| formula | space group | case | theory | remark | result |
|---|---|---|---|---|---|
| Ba2HfTiRh2As4 | C222 | - | DFT (PBEsol) | - | lowest ω_opt(Γ) (< 0 if imaginary) 71.85 1/cm |
| monoclinic Cs1 H4 Li1 N2 | Pm | - | DFT (PBEsol) | - | lowest ω_opt(Γ) (< 0 if imaginary) -438.9 1/cm; one-third of the trace of the high-frequency dielectric tensor 2.957; polarization-averaged long-wavelength refractive index 1.720 |
| NiAs-type ScTe | - | +2% strain applied along the [1-100] axis | DFT-LDA | - | lowest ω_opt(Γ) (< 0 if imaginary) 123.9 1/cm |
| rhombohedral Ga1 La2 Ni1 O6 | R-3 | - | PET-OMat-S (machine-learned potential) | - | lowest ω_opt(Γ) (< 0 if imaginary) 50.12 1/cm |
| orthorhombic Co1 Zr3 | Cmcm | +1.5% [010]/[001] shear strain | EAM (force field) | doubtful: it relaxed to a cell whose proportions differ from the given one's by over 8% | lowest ω_opt(Γ) (< 0 if imaginary) 73.89 1/cm |
| rhombohedral Br2 Mg1 Sr1 | R-3m | - | DFT-LDA | - | lowest ω_opt(Γ) (< 0 if imaginary) -34.08 1/cm |
| AsFCl2 | Cm | - | HSE06+D3(BJ) | doubtful: it relaxed to a cell whose proportions differ from the given one's by over 8% | lowest ω_opt(Γ) (< 0 if imaginary) 56.03 1/cm |
| monoclinic I4 Li2 Mg1 | C2/m | - | HSE06 hybrid DFT | - | lowest ω_opt(Γ) (< 0 if imaginary) 30.11 1/cm |
| NaKInGaF6 | F-43m | +4.5% shear strain between [001] and [110] | PET-OMat-S+D3(BJ) (machine-learned potential) | - | lowest ω_opt(Γ) (< 0 if imaginary) -25.02 1/cm |
| orthorhombic As1 B4 P2 Sb1 | Pmm2 | 15 GPa | DFT (PBEsol) | - | lowest ω_opt(Γ) (< 0 if imaginary) 132.5 1/cm; mean κ_lat (T = 300 K) 252.3 W/(m·K); isotropic average of the lattice thermal conductivity tensor at 300 K in the absence of isotopic disorder 305.6 W/(m·K) |
| trigonal In2 S1 Sn1 Te2 | P3m1 | keeping the In2GeSTe2 lattice | DFT-LDA | - | lowest ω_opt(Γ) (< 0 if imaginary) 70.93 1/cm |
| tetragonal Ag1 Cu1 Hg1 Pb1 Te4 | I-4 | keeping the AgCuHgGeTe4 lattice | DFT (PBEsol) | - | lowest ω_opt(Γ) (< 0 if imaginary) 11.13 1/cm |